DFT-PBEsol gives Ga2In3P2Sb3 (Cm) a volume of 28.4 Å³/atom.
DFT-HSE06 predicts that a neutral Cu_i center in BaMnS2O8 (R-3) (36 atoms/cell) has a largest host-atom relaxation distance of 0.548 Å.
PET-MAD-S 1.6 (machine-learned potential) predicts that a S_Te center (next to 3 As) in Sn2As2Te5 (P-3m1) (1-in-20 replacement) (remark: doubtful: it includes the strain energy of another functional's geometry) has a substitution energy of 0.05 eV.
DFT-r2SCAN gives a neutral O_i center in AuSn3Sb (P1) (30-atom cell, chemical potentials of the pure elements) (remark: doubtful: it includes the strain energy of another functional's geometry) an E_f of -1.82 eV.
DFT-r2SCAN predicts that a neutral V_Au center (next to 5 In and 3 Sb) in Au4In3Sn3Sb2 (Cm) (36 atoms/cell) has a D(E) averaged from about 0.4 eV below to about 0.4 eV above EF of 0.400 states/eV per atom.
DFT-r2SCAN gives Zr6GeSb2 (P-62m) a computed band gap of 0.00 eV.
DFT-PBEsol predicts that a neutral V_Nb center (14-fold site) in martensitic NbCo2Sn (32 atoms/cell) has a D(E) averaged from about 0.4 eV below to about 0.4 eV above EF of 0.738 states/eV per atom, a spin polarization near the Fermi level of -18.29 %, a total spin magnetic moment of the cell of 11.77 μB and a maximum atom-resolved spin moment of 1.009 μB.
DFT-PBEsol gives a neutral Vac_Sc center (9-fold site) in Sc2V2GeSi (P4mm) (24 atoms/cell) a D(E) averaged from about 0.4 eV below to about 0.4 eV above EF of 0.803 states/eV per atom and a maximum atom-resolved spin moment of 0.000 μB.
r2SCAN+SOC predicts that the (110) surface of HfTaC2 (P4/nmm) (4.5 Å film) (remark: doubtful: it includes the strain energy of another functional's geometry) has a surface energy σ of 1.93 J/m².
DFT-PBEsol predicts that Ni6Cu3Sn2Sb (P-3m1) (remark: without LO-TO splitting) has a highest-frequency Γ mode without LO–TO splitting of 230 cm^-1.
PET-OMat-S (machine-learned potential) gives AgIn5Sb(100) (I4mm) (t_film = 4.9 Å) (remark: doubtful: the cell's symmetry or starting geometry may have kept it from a lower structure) a surface energy σ of 0.37 J/m².
DFT-HSE06 predicts that a Na_Hf center (site 3 of 3) in Hf5Ti2C7 (P-1) (1-in-10 replacement) has a substitution energy of 8.02 eV.